(100)-oriented YMg<sub>4</sub>Cu surface (space group Cmmm, #65), terminated by 2 Mg over 2 Mg, Y, 2 Cu and 2 Mg
functional: r2SCAN
mean of the two principal surface stresses (tension positive): 0.7 N/m

(102)-oriented C<sub>12</sub>H<sub>10</sub>O<sub>2</sub>PbS<sub>2</sub> surface (space group P2<sub>1</sub>/c, #14), terminated by H over 2 H
functional: r2SCAN+rVV10
occupied surface-state energy relative to the VBM: 0.10 eV
mean of the two principal surface stresses (tension positive): 0.2 N/m